Computed values

HfMoN<sub>2</sub> (P-6m2, #187) (on the lattice of HfZrN2) was studied in LDA, where its mean nearest-neighbor separation equals 2.235 Å and its mean Mo-site bond distance (CN = 6) equals 2.222 Å.
Within LDA, a sheet of TaTe2 is found to have a mean nearest-neighbor separation of 2.770 Å, a thickness d from the bottommost to the topmost atom of 3.642 Å, a lattice parameter a of 3.615 Å and a mean Ta-site bond distance (CN = 6) of 2.770 Å.
Fe5Co6Pt (Pmmm) (+1.8% shear strain between [100] and [001]) was studied in LDA, where its mean nearest-neighbor separation equals 2.369 Å, its minimum first-shell distance around Fe equals 2.320 Å and its maximum first-shell Fe–neighbour separation r<sub>max</sub> equals 2.899 Å.
Within r2SCAN, ordered W<sub>0.625</sub>Mo<sub>0.375</sub> (P2, #3) (+1.12% shear strain between [001] and [010]) is found to have a mean nearest-neighbor separation of 2.728 Å, a minimum first-shell distance around Mo of 2.725 Å and a maximum first-shell Mo–neighbour separation r<sub>max</sub> of 2.756 Å.